Calculated properties

underdense amorphous InGaZnO₄ of density 5.24 g/cm³, O atom (bonded to 3 In and 1 Zn; 3.43 Å from the defect) at an O vacancy holding two H (charge 0; as two H on metals; the missing O was bonded to 1 In, 1 Ga and 1 Zn; nearest metals Ga at 1.7 Å, Zn at 2.0 Å, In at 2.6 Å, Zn at 3.0 Å and In at 3.6 Å); DFT (r2SCAN) (remark: not checked against measurements; a learned potential made the glass; includes a lasting rearrangement of the glass; with the core hole its sign may differ); O 1s binding energy shift without final-state effects, relative to the O average in the defect-free film: 0.15 eV; change in the atom's initial-state O 1s binding energy on introducing the defect: 0.16 eV
H-saturated 3C-SiC(001) (2×1) surface, neutral Ge atom on Si's site, lateral cell area of 1.52 nm²; RPBE//r2SCAN+rVV10 (remark: r2SCAN+rVV10 missed its lab check); surface-layer segregation energy, referenced to the ninth layer, negative if favourable: -0.60 eV; segregation energy from the ninth to the third atomic layer (between the dimer rows), negative if favourable: -0.01 eV; ΔE(9→3) under a dimer row, negative when favorable: 0.01 eV
monoclinic HfO2 in P21/c, W on Hf's site next to interstitial H, net spin 0 μB at charge +3 and 1 μB at charge +2; hybrid DFT (HSE06) (remark: the pair isn't bound at some charges; the host also self-traps holes; such values missed their lab check); full width at half maximum of the emission band at 0 K for hole capture at charge +2: 0.53 eV
an extra O atom in amorphous TiB2, in one cell, at the highest saddle of the easiest endless path, with nearby atoms B 1.45, Ti 1.95, Ti 2.06, Ti 2.43 Å away, without zero-point energy; PBEsol on rescaled r2SCAN geometries (remark: not checked against measurements; the glass itself settled at a saddle, which makes this unsure; an unconverged hop may be higher; a lower path may have been missed; for H in metallic glasses such barriers are mostly above the measured ones; a learned potential made the glass); overall activation barrier per atom for permeation from triplet O₂ in the gas phase: 0.66 eV
Si(001)-2×1 with all other surface sites capped by H, band of the Si-Cl stretch of Cl bonded to Si (mixed with the motion of the slab's own bonds; rock of SiH3 bonded to Si; one mode per cell) at the reacting site after the step SiH3Cl(g) → SiH3* + Cl* (at the two atoms of one dimer (bare Si and bare Si)), A_cell = 2.4 nm²; rev-vdW-DF2 (remark: the product may have lower forms); ν̃_harm: 480 1/cm
monoclinic Ga₂O₃, sulfur-on-oxygen substitution paired with an oxygen interstitial, energetically preferred configuration in each charge state; hybrid DFT (HSE06) (remark: the pair may not be bound; not checked against measurements); change in defect formation energy at -1.5% volumetric strain under hydrostatic deformation, charge state -2, Fermi level at the VBM: 538 meV; change in defect formation energy at +1.5% volumetric strain under hydrostatic deformation, charge state -2, Fermi level at the VBM: -526 meV; formation energy at -2% (001) biaxial strain relative to the unstrained crystal, charge state -2, Fermi level at the valence band maximum: 953 meV; formation energy at +2% (001) biaxial strain relative to the unstrained crystal, charge state -2, Fermi level at the valence band maximum: -1098 meV; change in defect formation energy at -1% strain under uniaxial stress along [100], charge state -2, Fermi level at the VBM: 93 meV; change in defect formation energy at +1% strain under uniaxial stress along [100], charge state -2, Fermi level at the VBM: -94 meV
amorphous phase of In-Ga-Zn-O with 3:2:1 cation stoichiometry, O atom (bonded to 3 In and 1 Zn; 3.91 Å from the defect) at an O vacancy holding one H (charge +1; as H on metal; the missing O was bonded to 1 In, 1 Ga and 2 Zn; nearest metals Ga at 1.9 Å, Zn at 2.3 Å, In at 2.5 Å, Zn at 2.6 Å and Ga at 3.2 Å); HSE06 on r2SCAN geometries (remark: such values missed their lab check; a learned potential made the glass; includes a lasting rearrangement of the glass); ¹⁷O C_Q: -3.72 MHz
bare bixbyite In2O3(111), Cl atom (in Cl3Ti; bonded to Ti; one of 2 alike) of reacted TiCl4 (split into Cl3Ti (on In and O) and Cl (on In)), coverage 0.56 per nm²; PBEsol ΔSCF on r2SCAN+rVV10 geometries (remark: its lab check passed, but had no case like this; other products may be lower); Cl 2p3/2 binding energy (referenced to the vacuum level of the adsorbate-free surface, calibrated to one measured line): 203.53 eV
a-InZnO (In:Zn = 1:2), In atom (bonded to 6 O and 1 H; to 6 O without the defect; 1.91 Å from the defect) at interstitial H (charge -1; as H on metal; nearest metals Zn at 1.6 Å, In at 1.9 Å, Zn at 2.1 Å, Zn at 2.6 Å and Zn at 3.2 Å); DFT (r2SCAN) (remark: such values missed their lab check, which had only other elements; a learned potential made the glass; usually not the lowest form at this charge); quadrupole coupling constant C_Q of ¹¹⁵In: -171 MHz; asymmetry parameter η of the electric field gradient tensor: 0.69
(101) face of α-cristobalite (SiO₂) bearing 4.9 single silanols (≡Si–OH) per square nanometre, reaction O-AlMe2* + glycol → O-AlMe(OCH2CH2OH)* + CH4 (co-reactant's ligand exchange; following O-H* + AlMe3 → O-AlMe2* + CH4; the grafted Al is bonded to one O and one OH of the surface), lateral cell size 1.63 nm²; r2SCAN+rVV10 (remark: charges from the smooth valence density); atoms-in-molecules (Bader) charge on the reacting aluminum in the activated complex: 2.40 e; atoms-in-molecules (Bader) charge on the reacting carbon in the activated complex: -0.71 e
interstitial Sn in amorphous LaAlO₃, q = +4, EF = Eg/2 above the VBM, average of the lowest-energy sites of all cells; DD-PBE0 on r2SCAN geometries (remark: not checked against measurements; a learned potential made the glass); solution energy relative to a free Sn atom: -2.14 eV
S-substituted 4H-SiC (P63mc, 6.25% of Si atoms replaced, dopant density 3.0×10²¹ cm⁻³), ordered neutral k-site dopants, 4 C neighbors, undoped-host lattice (r2SCAN), site sym. m, w/o SOC; HSE06 on r2SCAN geometries (remark: not checked against measurements; one dopant per cell can't show mixed charge states); free-carrier-to-dopant ratio n_free/N_dop (carriers in host bands): 0.00
orthorhombic Hf₀.₅Zr₀.₅O₂ (Pbcn, nonpolar) doped with 3.12 cation% Y and 1.56 anion% F, stress-free, Zr₁₆Hf₁₅YO₆₃F SQS supercell, one configuration; DFT (r2SCAN) (remark: not checked against measurements); calculated VBM–CBM gap (counting any defect levels): 5.03 eV
a-GaZnO (Ga:Zn = 1:1), O atom (bonded to 1 Ga and 2 Zn; 3.13 Å from the defect) at an O vacancy (charge 0; the missing O was bonded to 2 Ga and 1 Zn; nearest metals Ga at 1.6 Å, Zn at 1.7 Å, Ga at 2.8 Å, Zn at 3.0 Å and Ga at 3.2 Å); DFT (r2SCAN) (remark: such values missed their lab check; a learned potential made the glass); ¹⁷O C_Q: 5.73 MHz; asymmetry parameter η of the electric field gradient tensor: 0.40
a-InZnO (In:Zn = 1:3), O atom (of a hydroxyl; neighbours Zn at 1.97 Å (which has 4 O), Zn at 2.00 Å (4 O), Zn at 2.05 Å (4 O); H at 1.017 Å; 1.02 Å from the defect) at two interstitial H from a split H2 (charge 0; as one H on metal and a hydroxyl; the metals nearest to either H are Zn at 1.6 Å, Zn at 2.3 Å, Zn at 2.4 Å, Zn at 2.4 Å and Zn at 2.6 Å); HSE06 on r2SCAN geometries (remark: such values missed their lab check; a learned potential made the glass); ¹⁷O C_Q: -3.14 MHz; asymmetry parameter η of the electric field gradient tensor: 0.41
clean Co(0001), surface Co atom (bonded to 9 Co, and to N of the adsorbate; 0.2 Å above the adsorbate-free surface's top heavy atom) beside intact adsorbed 1,2,4-triazole, surface coverage 1.19 nm⁻²; PBEsol ΔSCF on r2SCAN+rVV10 geometries (remark: its lab check passed, but had no case like this; its calibration, in a metal, may not carry over; about the mean of a spin-split line); Co 2p3/2 binding energy (referenced to the Fermi level, calibrated to one measured line): 778.27 eV
gaseous SnMeBr3, name: tribromo(methyl)tin; G0W0@ωB97X-D3(BJ)//ωB97X-D3(BJ); binding energy of occupied level 1, counted from the highest, with levels of like energy grouped: 10.8 eV
a-InGaO (In:Ga = 1:1), O atom (bonded to 3 Ga; 2.78 Å from the defect) at an O vacancy (charge +2; the missing O was bonded to 3 Ga; nearest metals Ga at 2.2 Å, Ga at 2.2 Å, Ga at 2.8 Å, Ga at 2.9 Å and Ga at 3.5 Å); LAK on r2SCAN geometries (remark: such values missed their lab check; a learned potential made the glass); ¹⁷O C_Q: 4.98 MHz
h-BN in P63/mmc, C on N's site next to a vacancy of B, at the measured lattice, charge -1, spin 1/2, about C1 symmetry, nucleus: B with 2 N at 1.44 to 1.55 Å and 1 C at 1.69 Å, 1.69 Å from the atom with the most spin; DD-PBE0 on HSE06 geometries (remark: a lower, rearranged state exists); isotropic ¹¹B hyperfine coupling constant: -24.0 MHz; dipolar hyperfine coupling T of ¹¹B (A∥ = a_iso + 2T): 2.28 MHz; boron-11 quadrupole coupling constant (QCC): 3.44 MHz; net unpaired spin inside the atomic Voronoi polyhedron: 0.047 electrons
MgZnO2 (Pmc21) with Al on 12.5% of the Zn sites (2.6×10²¹ cm⁻³), ordered alloy, periodic array of neutral dopants, at the undoped r2SCAN lattice, no spin-orbit coupling; HSE06 on r2SCAN geometries (remark: not checked against measurements); ΔE on doping of the lowest split VBM level: -0.513 eV; spectral weight of the lowest VBM-derived level: 11 %; dopant-induced energy shift of the second-lowest-lying state split from the valence-band edge: -0.061 eV; spectral weight w of the second-lowest-lying state split from the VB edge: 72 %
Al(CH₃)₃* → Al(CH₃)₂* + CH₃* on aluminum-terminated D0₂₃-phase ZrAl₃(110); harmonic transition-state theory on optB88-vdW//rev-vdW-DF2 (remark: the same calculation in rev-vdW-DF2 missed its lab check on barriers; it probably has a faster way to split; further bonds break past the saddle); base-10 logarithm of the forward reaction rate constant in s⁻¹ at 200 °C: 12.6; base-10 logarithm of the forward reaction rate constant in s⁻¹ at 300 °C: 12.6; base-10 logarithm of the forward reaction rate constant in s⁻¹ at 400 °C: 12.7; common logarithm of the rate constant of the back reaction in s⁻¹ per site, at 300 °C and unit coverages: 11.6; reactive sticking coefficient at 300 °C (log10): 0.0
O interstitial near the interface of SiO₂ and Si₀.₇₅Ge₀.₂₅(001) strained to Si, 1.9 Å into amorphous SiO₂ from interface 1, bonded to 1 Ge + 2 Si at charge +1 and to 2 Si at charge -2; hybrid DFT (HSE06) (remark: one site in one model; shallow levels aren't counted); lowest-energy charge state over the entire Si₀.₇₅Ge₀.₂₅ bandgap: 0.00 e
Si₃N₄ on polar Al₀.₂₅Ga₀.₇₅N surfaces, Al atom (bonded to 4 N at 1.88 to 1.91 Å; 4.5 Å from the defect's centre; 5.8 Å into the Al0.25Ga0.75N from the interface at the metal face (0001) of Al0.25Ga0.75N) at interstitial H (charge +1; 3.9 Å into the Al0.25Ga0.75N from the interface at the metal face (0001) of Al0.25Ga0.75N) in a stack; hybrid DFT (HSE06) (remark: one small model of the interface); IAO-derived net atomic charge q(Al) in the ground state: 1.08 e
SiO₂ layer on Si(001) (model no. 3), Si dangling bond (backed by three Si, a centre of the Pb family) near the interface, 0.9 Å into the Si from interface 1, total charge 0, reaction: Si-H + HF → Si-F + H2; RPBE (remark: one path at one site in one model; not checked against measurements); forward activation energy: 1.40 eV